crystal, symmetry, system, method, remark, result
CuGa3AsPTe2, I212121, -, LDA, doubtful: it includes the strain energy of another functional's geometry, mixing enthalpy with respect to P-4m2 CuGa3As2Te2 and P-4m2 CuGa3P2Te2 1.158 meV/atom
In7GaP6As2, P3m1, "Pb substituting for In (site 7 of 7), 1 in 21", r2SCAN, -, theoretical E_LUMO − E_HOMO 0.000 eV; theoretical widest gap in the density of states around EF 0.234 eV
titanium monofluoride, "R-3m, rhombohedral", "2D sheet, 4 layers", rVV10, -, work function Φ 4.4 eV
TiRb2F5, "P4/mmm, tetragonal", "F-site O (2-fold site), 1 in 20", SevenNet-l3i5 (machine-learned potential), -, substitutional energy -0.4 eV
ordered Fe3Si0.75Ge0.25, "Pm-3m, cubic", -, MS2, -, heat of formation -0.2 eV atom⁻¹
CoMn8, "I4/mmm, tetragonal", -, PBEsol, not the ground state; doubtful, lattice parameter along the a axis 7.327 Å; c-axis length 3.449 Å; mass density 8.939 g cm⁻³; mean distance to the closest neighbouring atom 2.422 Å; smallest interatomic separation 2.421 Å
ReLaNa2N4, "C2, monoclinic", -, PBEsol, -, theoretical band gap 1.8 eV
antiperovskite SnCo3C, "Pm-3m, cubic", "Sn-site Sb, 1 in 7", r2SCAN, -, density of states N(E) averaged over approximately EF ± 0.4 eV 0.510 states/eV per atom; spin polarisation near the Fermi level -30.68 %; total spin moment per cell 20.05 μB; highest spin magnetic moment among all atomic sites 0.995 μB
ordered AlP0.25As0.75, "R3m, rhombohedral", "neutral Al vacancy (site 1 of 4), 32-atom cell", LDA, doubtful, total spin moment per cell 0.153 μB; highest spin magnetic moment among all atomic sites 0.022 μB
Zr3HfO, "R-3m, rhombohedral", "O-site N, 1 in 7", r2SCAN, -, substitutional energy 1.9 eV
ZnPt5Sc2, -, "thin film exposing the (100) face, about 8 Å thick (on the ordered crystal's own axes), with Pd for the outermost Pt", PBEsol, -, mean distance to the closest neighbouring atom 2.628 Å; thickness between the outermost atoms 7.589 Å; distance from a substituent to the closest unsubstituted atom of the slab 2.566 Å
AlZnZr2, "Amm2, orthorhombic", "(010) face, 5.0 Å film", HSE06, -, density of states N(E) averaged over approximately EF ± 0.2 eV 0.796 states/eV per atom
RhAgF5, "C2/c, monoclinic", "neutral F vacancy (site 2 of 3), 28-atom cell", BLYP, -, density of states N(E) averaged over approximately EF ± 0.4 eV 0.674 states/eV per atom; spin polarisation near the Fermi level -28.40 %; total spin moment per cell 2.882 μB; highest spin magnetic moment among all atomic sites 0.434 μB
delafossite CuAlO2, R-3m, "Pd substituting for Cu, 1 in 16", PBEsol, -, substitutional energy 0.8 eV
Cu2HgSnTe4, I-42m, "Si substituting for Te, 1 in 16", PET-OMAD-S (machine-learned potential), -, substitutional energy 1.3 eV
Au4RhY5, "P4/mmm, tetragonal", "(101) face, 10.3 Å film", r²SCAN+SOC, doubtful: it includes the strain energy of another functional's geometry, specific surface energy 1.4 J/m^2
BiAlO3, -, "(100) film, about 8 Å thick (on the ordered crystal's own axes)", HSE06, -, ionization potential 6.2 eV
Pt4S2Se3Te3, -, "Sb substituting for Te (site 1 of 3) in a sheet, 1 in 6", rVV10, -, substitutional energy 0.0 eV
CsCl-type TlLa, -, "(110) face, 13.9 Å film", r²SCAN+SOC, -, work function Φ 3.1 eV
ordered Hf0.375Zr0.625N, "P3m1, trigonal", -, PET-MAD-S 1.6 (machine-learned potential), -, bulk modulus B 230 GPa
MoBi2O6, "P4_2/mnm, tetragonal", "Bi-site P, 1 in 8", r2SCAN, -, lattice parameter along the a axis 4.978 Å; c-axis length 10.62 Å; ΔV_atom/V_atom 1.046 %
Pd5CuSn2, Pbam, "neutral Cu vacancy, 32-atom cell, from the pure elements", r²SCAN+SOC, doubtful: it includes the strain energy of another functional's geometry, E_form 0.6 eV
Pt3NiFe4, "I4/mmm, tetragonal", -, EAM (force field), -, volume per atom 12 Å³ per atom
L21 AlFeCo2, -, "Co-site Ru, 25% Ru", r2SCAN, -, density of states N(E) averaged over approximately EF ± 0.4 eV 0.450 states/eV per atom; spin polarisation near the Fermi level -15.03 %; total spin moment per cell 9.406 μB; highest spin magnetic moment among all atomic sites 3.009 μB